Simulation summary

crystal & space group & system & theory & remark & result \\
\hline
gallium(II) oxide & #71 & - & DFT (r2SCAN) & - & E$_{form}$ -1.7 eV per atom \\
CsC$_{4}$O$_{3}$SF$_{9}$ & #4 & - & r2SCAN and r2SCAN+rVV10 & signs depend on the cell's orientation & Pockels coefficient r$_{52}$ -0.03 pm/V; Pockels coefficient r$_{22}$ 0.03 pm/V \\
SbAsO$_{4}$ & #11 & - & r2SCAN+rVV10 & without LO-TO splitting & maximum zone-center phonon frequency (no LO-TO splitting) 899 cm⁻¹ \\
potassium tetraselenoantimonate & #161 & - & r2SCAN+rVV10 and r2SCAN & signs depend on the cell's orientation & piezoelectric stress coefficient e$_{15}$ -0.22 C/m2; piezoelectric stress coefficient e$_{22}$ -0.25 C/m2; piezoelectric stress coefficient e$_{31}$ -0.27 C/m2; piezoelectric stress coefficient e$_{33}$ 0.43 C/m2 \\
TaLaSr$_{2}$N$_{4}$ & #31 & - & DFT (r2SCAN) & signs depend on the cell's orientation & r$_{33}$^ion 4.87 pm/V; r$_{23}$^ion -2.02 pm/V; r$_{13}$^ion -2.30 pm/V; r$_{42}$^ion -0.59 pm/V; r$_{51}$^ion -0.57 pm/V \\
SbAs$_{2}$P & #6 & at 600 K & r2SCAN+rVV10 & - & median group velocity v$_{g}$ of the heat carriers in the direction of maximum thermal conductivity 1.7 km/s; median relaxation time of heat-carrying phonons along the highest-κ direction 5.8 ps \\
praseodymium oxysulphide & #164 & - & DFT (r2SCAN) & - & volume 19 Å^3/atom \\
tetragonal BiOBr & P4/nmm & at 300 K & r2SCAN+rVV10 & - & κ$_{L}$ ∥ a (within one 100 nm grain) 3.9 W/(m K); grain-interior phonon thermal conductivity parallel to b at 100 nm grain size 3.9 W/(m K); single-grain lattice thermal conductivity κ$_{l}$ (c axis, 100 nm grain) 0.71 W/(m K) \\